DFT results

formula; symmetry; functional; result
KHCO3; P1; DFT-r2SCAN; static dielectric constant 4.9
RbTi2(PO4)3; R-3c; the Bethe-Salpeter equation (on r2SCAN's bands, from G0W0's gap); calculated photon energy of the first bright exciton (counted from G0W0's gap) 4.30 eV
Li2CuSi2; I41/amd; PBEsol with the coupling to phonons; Sommerfeld coefficient γ 3.45 mJ/(mol K²)
PdSeCl; P42/mmc, tetragonal; r2SCAN+rVV10; "highest plasma frequency 7.67 eV; ratio of the highest to the middle plasma frequency 7.5"